DFT results

With r2SCAN, we obtain for substitutional Be on the Si site in 3C-SiC (total magnetic moment 2 μB for q = 0 and 1 μB for q = -1) (remark: the spin is unsure; from an extrapolated curve; such values missed their lab check) an E(q = 0, Req of q = -1) − E(q = 0, Req of q = 0) of 0.21 eV and a Huang–Rhys factor S for relaxation in charge state 0 from the geometry of charge state -1 of 4.2. Calculations on Si on the N site paired with interstitial H in beta-Si3N4 (3-fold Si-coordinated N site, mean distance 1.74 Å, total magnetic moment 0 μB for q = +2 and 1 μB for q = +1, metastable configuration for q = +2) with r2SCAN (remark: one charge is never the lowest (negative U); the pair isn't bound at some charges; such values missed their lab check) yield an E(q = +2, Req of q = +1) − E(q = +2, Req of q = +2) of 1.24 eV, a Huang–Rhys factor S for relaxation in charge state +2 from the geometry of charge state +1 of 27, an effective vibrational energy ħΩ of the charge +2 state along the +2/+1 configuration coordinate of 41 meV, an E(q = +1, Req of q = +2) − E(q = +1, Req of q = +1) of 1.63 eV, a Huang–Rhys factor S for relaxation in charge state +1 from the geometry of charge state +2 of 38 and an effective vibrational energy ħΩ of the charge +1 state along the +2/+1 configuration coordinate of 39 meV.